First-principles data

At the PET-OMat-S (machine-learned potential) level, the neutral H interstitial in Ta$_{4}$Al$_{5}$ [#139] (27-site supercell, μ_Ta at the Ta-rich limit) shows a formation energy of 0.18 eV.
At the optB88-vdW level, a neutral missing Pt atom (site 2 of 4) in Hf$_{2}$Pt$_{9}$Ga [#123] (pure-element reservoirs, 24-atom supercell) (remark: doubtful: it includes the strain energy of another functional's geometry) shows a formation energy of 1.89 eV.
According to PET-OMat-S (machine-learned potential), a neutral missing Hf atom (next to 1 C and 5 N) in Hf$_{5}$CN$_{4}$ [#139] (pure-element reservoirs, 50-atom supercell) has a formation energy of 2.72 eV.
At the PET-MAD-S 1.6 (machine-learned potential) level, a neutral missing Al atom in Ti$_{2}$MoAlC$_{2}$ [#186] (pure-element reservoirs, 48-atom supercell) shows a formation energy of 2.96 eV.
At the MS2 level, a neutral C interstitial in Ti$_{2}$CGe [#166] (pure-element reservoirs, 28-atom supercell) (remark: doubtful: it includes the strain energy of another functional's geometry) shows a formation energy of 1.64 eV.
According to hybrid DFT (HSE06), a neutral missing Sb atom in Hf$_{3}$Zr$_{3}$NiSb$_{2}$ [#157] (pure-element reservoirs, 27-atom supercell) (remark: doubtful: it includes the strain energy of another functional's geometry) has a formation energy of 4.89 eV.
According to MACE-MPA-0 (machine-learned potential), a neutral missing Si atom in Sc$_{2}$AlSi$_{2}$ [#127] (pure-element reservoirs, 30-atom supercell) has a formation energy of 1.56 eV.
According to r2SCAN+SOC, a neutral Ag antisite on the Al site (site 3 of 4) in AgAl$_{7}$ [#123] (32-site supercell, μ_Al at the Al-rich limit) (remark: doubtful: it includes the strain energy of another functional's geometry) has a formation energy of 0.10 eV.
At the PET-OMat-S (machine-learned potential) level, a neutral Ni-on-S antisite (next to 4 Co) in Co4NiVS8 [R3m] (28-atom cell, from the pure elements) shows a formation energy of 2.73 eV.
According to DFT (r2SCAN), the neutral H interstitial in TiMn$_{2}$Pt [#123] (pure-element reservoirs, 32-atom supercell) has a formation energy of -0.14 eV.
At the DFT-LDA level, a neutral Se interstitial in Mo$_{4}$SSe$_{6}$Te [#156] (pure-element reservoirs, 48-atom supercell) (remark: doubtful: it includes the strain energy of another functional's geometry) shows a formation energy of 1.55 eV.
According to SCAN+rVV10, a neutral Si vacancy (next to 1 Ge and 3 Si) in GeSi3 [Pmm2] (32-atom cell, Ge-rich) (remark: doubtful: it includes the strain energy of another functional's geometry) has a formation energy of 3.83 eV.
At the DFT (PBEsol) level, a neutral missing C atom (site 2 of 3) in Si$_{6}$C$_{5}$Ge [#115] (pure-element reservoirs, 48-atom supercell) (remark: doubtful: a label or description may not fit the structure that was computed) shows a formation energy of 0.19 eV.
At the DFT (r2SCAN) level, the neutral F interstitial in MgCd$_{2}$Zn$_{3}$S$_{6}$ [#8] (pure-element reservoirs, 36-atom supercell) shows a formation energy of -2.07 eV.
According to rVV10, a neutral V-on-W antisite (site 2 of 2) in WVS2Se2 [Pm] (24-atom cell, from the pure elements) has a formation energy of -0.24 eV.
According to DFT (PBEsol), a neutral Pd antisite on the In site (site 3 of 3) in PdIn$_{6}$ [#123] (28-site supercell, μ_Pd at the Pd-rich limit) has a formation energy of -0.63 eV.
At the hybrid DFT (HSE06) level, a neutral missing Zr atom in ZrVRh$_{6}$ [#123] (pure-element reservoirs, 32-atom supercell) (remark: doubtful: it includes the strain energy of another functional's geometry) shows a formation energy of 6.26 eV.
At the DFT (r2SCAN) level, a neutral missing O atom (3-fold site) in SrTa$_{2}$Nb$_{2}$O$_{6}$ [#123] (pure-element reservoirs, 33-atom supercell) shows a formation energy of 6.44 eV.
According to PET-MAD-S 1.6 (machine-learned potential), a neutral Al vacancy (next to 5 Al, 4 Rh, 4 Ru and 1 Ta) in TaRu2RhAl2 [P4mm] (48-atom cell, from the pure elements) has a formation energy of 3.78 eV.
At the DFT (PBEsol) level, a neutral In vacancy (site 2 of 3) in In3Ga5P6As2 [R3m] (48-atom cell, from the pure elements) (remark: doubtful) shows a formation energy of 3.40 eV.
According to r2SCAN+SOC, a neutral Ti antisite on the Mo site in Ti$_{5}$MoC$_{4}$Si$_{2}$ [#156] (pure-element reservoirs, 48-atom supercell) (remark: doubtful: it includes the strain energy of another functional's geometry) has a formation energy of -1.29 eV.
According to DFT (PBEsol), a neutral missing Ge atom (site 3 of 8) in SnGe$_{4}$ [#8] (30-site supercell, μ_Ge at the Ge-rich limit) (remark: doubtful: a label or description may not fit the structure that was computed) has a formation energy of 1.66 eV.
According to DFT (r2SCAN), a neutral missing Si atom (9-fold site) in Zr$_{4}$NiSi$_{4}$ [#12] (pure-element reservoirs, 27-atom supercell) has a formation energy of 3.10 eV.
According to MACE-MPA-0 (machine-learned potential), a neutral B antisite on the Ge site in Co$_{6}$BGe$_{2}$ [#189] (pure-element reservoirs, 27-atom supercell) has a formation energy of 0.32 eV.
At the PET-OMAD-S (machine-learned potential) level, a neutral Sc-on-Pt antisite (site 1 of 3) in La2ScPt4Al3 [P-4m2] (30-atom cell, from the pure elements) shows a formation energy of 1.51 eV.
According to DFT (PBEsol), a neutral missing Al atom (site 4 of 4) in SrAl$_{6}$HfO$_{12}$ [#5] (pure-element reservoirs, 40-atom supercell) (remark: doubtful: the cell isn't fully relaxed) has a formation energy of 10.01 eV.
According to DFT (PBEsol), a neutral missing O atom (4-fold site) in MgFeCo$_{3}$O$_{8}$ [#166] (pure-element reservoirs, 26-atom supercell) has a formation energy of 2.96 eV.
According to DFT (PBEsol), the neutral N interstitial in PtAu$_{15}$ [#187] (32-site supercell, μ_Au at the Au-rich limit) has a formation energy of 3.70 eV.
According to DFT (r2SCAN), a neutral Pd antisite on the Co site (next to 11 Co and 1 Pd) in Co$_{8}$Pd [#139] (27-site supercell, μ_Pd at the Pd-rich limit) has a formation energy of 0.40 eV.
According to SevenNet-0+D3(BJ) (machine-learned potential), a neutral missing Mg atom (site 2 of 2) in Mg$_{2}$CdSn$_{3}$O$_{6}$ [#8] (pure-element reservoirs, 48-atom supercell) has a formation energy of 4.68 eV.
At the N12 level, a neutral Te vacancy (site 2 of 4) in Cd3Hg3S2Te4 [Pm] (24-atom cell, from the pure elements) (remark: doubtful: it includes the strain energy of another functional's geometry) shows a formation energy of 1.49 eV.
At the MS2 level, a neutral Cd interstitial in Cd$_{2}$SSe [#141] (pure-element reservoirs, 32-atom supercell) (remark: doubtful: it includes the strain energy of another functional's geometry) shows a formation energy of 1.80 eV.